Computed values

According to r²SCAN+rVV10, PdS (space group P42/mmc) has a shear modulus G of 20 GPa and an E of 56 GPa.